According to r2SCAN, Sc7Si3 in R-3 (remark: the magnetic order is undecided) has a max. atomic moment of 0.31 μB, a magnetization of 0.00 T, a magnitude of the spin polarisation P at the Fermi energy of 0.00 % and an energy of the lowest non-ferromagnetic order relative to the ferromagnetic state of -1 meV per magnetic atom. According to r2SCAN, tetragonal K₅Ag₈ScF₃₂(110) in P422, no. 89 (remark: may be polar) has a surface energy γ of 0.3 J m-2. At the HSE06 level, tetragonal Ni₂MoO₅ in I4₁/amd, no. 141 shows a HSE06 mean altermagnetic band splitting of 0.044 eV. According to r2SCAN, orthorhombic CaMo₄Au₂ in Amm2, no. 38 has an average volume per atom of 18 Å³/atom. According to r2SCAN, hexagonal WNF in P6̄2m, no. 189 has a total magnetic moment per atom of 0.0 μB per atom. At the r2SCAN+rVV10 level, the (110) surface of Ni2CdPb in Fm-3m (no spin) shows a vacuum work function of 4.4 eV. According to r2SCAN+rVV10, trigonal B₃Se(0001) in P3̄m1, no. 164 has a surface energy γ of 0.2 J m-2. At the r2SCAN level, orthorhombic LaMgSi₂ in Cmcm, no. 63 shows a density of 4.21 g/cm³, an E_compound − E_competing phases of 38 meV/atom, a cohesive energy Ec of 4.33 eV atom⁻¹ and a DOS at the Fermi level of 0.46 per eV per atom. At the r2SCAN level, YInN2 in R-3m shows a theoretical band gap Eg of 2.1 eV. At the r2SCAN level, monoclinic Cu₂NbO₄F in P2₁/c, no. 14 shows a density of 5.59 g/cm³, an E_compound − E_competing phases of 116 meV/atom and a cohesive energy Ec of 5.13 eV atom⁻¹. At the r2SCAN level, tetragonal ScNi₄Be₈ in I4/mmm, no. 139 shows a heat of formation of -0.3 eV atom⁻¹. According to HSE06, hexagonal TiVO₂ in P6̄, no. 174 has an average volume per atom of 10 Å³/atom. According to r2SCAN, orthorhombic ZrMoN₂(111) in Pnma, no. 62 has a surface energy γ of 2.1 J m-2. At the r2SCAN+U level, cubic In₃AlO₆ in Ia3̄, no. 206 (spin-paired calculation) shows a heat of formation of -2.2 eV atom⁻¹. At the r2SCAN level, Ag3PdGaO4 in P4/nmm shows a density of 7.19 g/cm³, an E_compound − E_competing phases of 225 meV/atom, a cohesive energy Ec of 3.59 eV atom⁻¹ and a DOS at the Fermi level of 0.22 per eV per atom. At the r2SCAN level, orthorhombic B₂CO in Pmn2₁, no. 31 shows an average volume per atom of 7 Å³/atom. According to r2SCAN+U, Cr4Ti5Si3O20 in P1 has a total magnetic moment per atom of 0.0 μB per atom. According to r2SCAN+rVV10, monoclinic KLiMg₂Si₄O₁₀F₂ in C2/m, no. 12 has a heat of formation of -3.2 eV atom⁻¹. According to r2SCAN, orthorhombic Y₃BO₃N₂ in Pmmm, no. 47 has a theoretical band gap Eg of 3.0 eV. At the r2SCAN+rVV10 level, monoclinic Bi₂CrSbS₆ in P2₁/c, no. 14 (remark: the magnetic order is undecided) shows a total magnetic moment per atom of 0.3 μB per atom. At the r2SCAN level, tetragonal W₄B in P4̄m2, no. 115 shows a heat of formation of -0.1 eV atom⁻¹. According to r2SCAN, orthorhombic VPd₅ in Cmmm, no. 65 has a density of 11.00 g/cm³, an E_compound − E_competing phases of -9 meV/atom, a cohesive energy Ec of 4.42 eV atom⁻¹ and a DOS at the Fermi level of 1.03 per eV per atom. At the r2SCAN level, hexagonal Cu₂RhO₂F in P6₃/mmc, no. 194 shows an average volume per atom of 11 Å³/atom. At the r2SCAN level, tetragonal Mn₂Ir₄Al₃ in I4/mmm, no. 139 shows a total magnetic moment per atom of 0.0 μB per atom. At the r2SCAN level, monoclinic GaMo₃N₅ in Cm, no. 8 shows a theoretical band gap Eg of 0.0 eV. According to r2SCAN+rVV10, monoclinic AgGaNb₂S₅ in C2, no. 5 has an average volume per atom of 21 Å³/atom. According to r2SCAN, MnIrB in Pm has a density of 12.38 g/cm³, an E_compound − E_competing phases of 61 meV/atom, a cohesive energy Ec of 5.90 eV atom⁻¹ and a DOS at the Fermi level of 0.34 per eV per atom. At the r2SCAN level, orthorhombic ScIr₅SnB₃(010) in Pmc2₁, no. 26 shows a surface energy γ of 1.1 J m-2. According to PBEsol+DMFT at 600 K with a fixed double counting, paramagnetic, hexagonal Ti₂Mn₂GaC₃ in P6₃/mmc, no. 194 (double counting: fixed, bands: pbesol, kelvin: 600) has a charge gap of the paramagnetic DMFT solution of 0.0 eV, a DMFT mass renormalization of 3.11, a γ_DMFT per f.u. of 65.5 mJ/(mol K²), a maximum persistent local moment μ_loc (one Cartesian component, paramagnetic DMFT) of 1.44 μB and a largest equal-time local moment ⟨m_z²⟩^(1/2) from dynamical mean-field theory (DMFT) of 2.33 μB. According to r2SCAN, Fe3H in P-4m2 has a heat of formation of 0.0 eV atom⁻¹. According to r2SCAN+U+rVV10, orthorhombic Ba₄CdScRuMoO₁₂ in Pmmn, no. 59 has an average volume per atom of 14 Å³/atom. According to r2SCAN, CuGa2VN4 in Pm (remark: the magnetic order is undecided) has a max. atomic moment of 0.15 μB, a magnetization of 0.01 T, a magnitude of the spin polarisation P at the Fermi energy of 19 % and an energy of the lowest non-ferromagnetic order relative to the ferromagnetic state of 1 meV per magnetic atom.